DFT results

ZrSi$_{3}$S$_{8}$ (P$\bar{3}$m1, no. 164) | r2SCAN+D3(BJ) | calculated density 3.089 g/cm3 | ⟨d$_{NN}$⟩ 2.353 angstrom | unit-cell parameter a 6.780 angstrom | cell length c 5.834 angstrom | Si–neighbour distance averaged over the 6 closest atoms 2.339 angstrom | Zr–neighbour distance averaged over the 6 closest atoms 2.508 angstrom
Ag3GeTe4 (Pmn21) | r2SCAN | calculated density 6.073 g/cm3 | ⟨d$_{NN}$⟩ 2.667 angstrom | unit-cell parameter a 8.677 angstrom | b 7.710 angstrom | cell length c 7.411 angstrom | Ge–neighbour distance averaged over the 4 closest atoms 2.618 angstrom